Simulation summary

Mg2STe in Pmc21
functional: DFT-PBEsol
computed smallest direct gap: 2.129 eV